Computed values

Ti4IrS8 (C2/m)
functional: r2SCAN meta-GGA
unscreened plasma energy of free electrons: 2.22 eV
least unscreened plasma energy over polarisations: 1.83 eV
lowest plasmon: 7.96 eV
sunlight absorbed by an opaque piece: 59 %
daylight through a 10 nm film: 42 %
width of hyperbolic range: 0.00 eV

Y2NbCo2 (Immm)
functional: r2SCAN meta-GGA
largest spin moment within a sphere: 0.91 μB

Ca2ICl3 (C2/m)
functional: r²SCAN+rVV10
electron mass (along b): 0.70 m_e
electron mass (at 5° from c): 1.0 m_e
electron mass (at 5° from the normal to the bc plane): 2.2 m_e

Cs4PbNp3O12 (Im-3m)
functional: r2SCAN meta-GGA
magnetic moment: 0.00 μB/atom

HfTi4Mn (C2/m)
functional: r2SCAN meta-GGA
mean interband ε2 from 800 to 2500 nm: 42

Sc3MgNi8 (R3m)
functional: r2SCAN meta-GGA
calculated band gap: 0.00 eV

AgPdO(PO4) (P-1)
functional: r2SCAN meta-GGA
elastic constant (C44): 39.5 GPa
elastic constant (C55): 41.8 GPa
elastic constant (C66): 52.2 GPa
elastic constant (C14): 7.1 GPa
elastic constant (C15): 2.5 GPa
elastic constant (C16): -37.8 GPa

Ca3Zn2P4 (C2/m)
functional: r2SCAN meta-GGA
elastic constant (C46): 6.8 GPa

V2Cr2Al (R-3m)
functional: r2SCAN meta-GGA
states at the Fermi level: 1.00 per eV per atom

CH5Br3SZn (P1)
functional: r²SCAN+rVV10
energy above hull: 4 meV/atom
cohesive energy: 3.04 eV/atom
density: 3.01 g/cm³

AgCuF3 (Imma)
functional: r2SCAN meta-GGA
density: 6.25 g/cm³

Cu3Ti2Ta2O12 (C2/m)
functional: r²SCAN+U
electrons per atom (filled shells, O 2p): 5.0
band centre from the valence band top (filled shells, O 2p): -2.84 eV

FeOF (P41212)
functional: r²SCAN+U
mean Bader charge (Fe): 1.99 e
mean Bader charge (O): -1.20 e
mean Bader charge (F): -0.78 e

Fe5Sn (C2/m)
functional: r2SCAN meta-GGA
magnetic moment: 2.17 μB/atom

AcCd5 (P6/mmm)
functional: r2SCAN meta-GGA
formation energy: -0.28 eV/atom

BaCaSn6 (P-6m2)
functional: r2SCAN meta-GGA
absorption of a small sphere in water (400 to 700 nm): 11 μm²/μm³
absorption of a small sphere in water (700 to 1350 nm): 3.4 μm²/μm³

V4GaAlN2 (P-6m2)
functional: r2SCAN meta-GGA
volume: 11.6 Å³/atom

Sr2PtZn6 (P-3m1)
functional: r2SCAN meta-GGA
mean Bader basin volume (Sr): 18.4 Å³
mean Bader basin volume (Pt): 27.9 Å³
mean Bader basin volume (Zn): 18.6 Å³

Zr3RhPt2Al3 (P-62m)
functional: r2SCAN meta-GGA
plasma frequency: 3.59 eV
rms Fermi velocity: 4.28 ×10⁵ m/s
resistivity times mean free path: 17.3 ×10⁻¹⁶ Ω m²
lowest plasma frequency: 1.87 eV
highest plasma frequency: 5.63 eV
resistivity times mean free path along best axis: 7.42 ×10⁻¹⁶ Ω m²

Ag3SnTe4 (Pmn21)
functional: r²SCAN+rVV10
nearest neighbours (Ag–Te): 2.73 Å
nearest neighbours (Sn–Te): 2.78 Å

SrPdP2 (Cmcm)
functional: r2SCAN meta-GGA
interband ε2 (3 eV): 6.1
interband ε2 (5 eV): 7.2

K5Np2F12 (P-1)
functional: r²SCAN+U
formation energy: -3.50 eV/atom

La3IrS2 (Immm)
functional: r²SCAN+rVV10
nearest neighbours (La–Ir): 2.85 Å
nearest neighbours (La–S): 2.98 Å

Sr2YCu2MnO7 (Ima2)
functional: HSE06 hybrid DFT
sizes of the largest moments within atomic spheres (Mn): 3.21 μB
sizes of the largest moments within atomic spheres (Cu): 0.68 μB